Calculated properties

monoclinic Fe2Ni6Cu [C2/m] | DFT (r2SCAN) | mean atoms-in-molecules (AIM) basin volume for Fe: 10.3 Å³ | mean atoms-in-molecules (AIM) basin volume for Ni: 11.1 Å³ | mean atoms-in-molecules (AIM) basin volume for Cu: 11.0 Å³